Compound	Space group	Method	Result
CaPtGeSi2	I4mm	DFT-r2SCAN	field gradient's asymmetry (Si) 0.13
VAu8	I4/mmm	DFT-r2SCAN	field gradient's asymmetry (V) 0.01